Simulation summary

diffusion of the interstitial N along the coincidence interface of tetragonal WSi2(110) with Ti-terminated TiN(111), 4:9 coincidence cell, rotation angle 0.2°, TiN strained by 1.2% and 0.4% by RPBE (remark: the same calculation in r2SCAN missed its lab check; an idealized interface) => energy change on moving the defect from bulk WSi2 to the boundary (negative if energetically favourable) -3.39 eV
diffusion of the pair of substitutional Ge and a vacancy on Si sites along the (211) twin boundary in C11b WSi2 by DFT-PBEsol (remark: not checked against measurements; may be too low, as the bulk's cell is small) => energy change on moving the defect from bulk WSi2 to the boundary (negative if energetically favourable) -1.29 eV